Q: What does LC-ωPBE-D3(BJ)/SMD//B3LYP-D4 give for the aqueous cleavage of the Si-Si bond of SiH(OSiH3)2-SiH3 (a cluster model of silicon's native oxide) by OH⁻ with N(CH3)4⁺ (explicit solvation by 3 extra waters, 1 molar etchant in preassociated form, associative channel) (remark: this method missed its lab check; the change with temperature is unreliable)?
A: The log10 of the Eyring rate per bond in s⁻¹ (80 °C, 1 mol/L of preassociated etchant) is 6.5.

Q: What does ωB97M-V/C-PCM//B3LYP-D4 give for the wet-etch step in which HF in water breaks the Si–Si bond of the SiH3-SiH3 model of silicon (cluster-continuum, 1 added explicit waters, etchant at 1 M, direct pathway without adduct intermediate) (remark: this method missed its lab check; the change with temperature is unreliable; a structure keeps a stray imaginary mode)?
A: The log10 of the Eyring rate per bond in s⁻¹ (80 °C, 1 mol/L of etchant) is -13.7.

Task: estimate the PBE0-D3(BJ)/SMD//B3LYP-D4 result for the aqueous oxidation of the Ge-H bond of GeH2(GeH3)-H (a cluster model of germanium) by H2O2 with HF (3 further explicit waters, etchant at 1 mol/L, its parts already together, one-step oxidation) (remark: this method missed its lab check; the change with temperature is unreliable; B3LYP-D4 and ωB97M-V disagree, so the saddle may be misplaced; ωB97M-V's barriers for Ge and SiGe are far above those from measured etch rates).
Answer: log10 of the Eyring rate per bond in s⁻¹ (80 °C, 1 mol/L of preassociated etchant) -6.2

Q: What does PBE0-D3(BJ)/SMD//B3LYP-D4 give for OH⁻ attack in aqueous solution that breaks the Si–Si bond of SiH-Si at a (111)-type corner of a ten-atom silicon cage passivated with hydrogen (associative attack at 1 molar etchant, with 3 more water molecules included explicitly) (remark: this method missed its lab check; the change with temperature is unreliable)?
A: The log10 of the Eyring rate per bond in s⁻¹ (80 °C, 1 mol/L of etchant) is 2.4.